First-principles data

Task: estimate the HSE06+D3 result for As2 Bi4 S3 in #12.
Answer: calculated band gap 0.18 eV

Q: What does DFT-r2SCAN give for the (101) surface of CdZnGe2As4 in I-4?
A: The surface energy γ is 0.63 J/m².

Q: What does PBEsol+DMFT at 300 K with a fixed double counting give for Rb2Na2InTi4SbTe8 in Cm (double counting: fixed, kelvin: 300)?
A: The magnetic-ion PDOS normalized to the total DOS at the poorer DMFT gap edge (0 when the gap is absent or determined by a wide band) is 0.00 %.

Q: What does r²SCAN+rVV10 give for Cu2Se3 in P21/m?
A: The calculated band gap is 0.00 eV.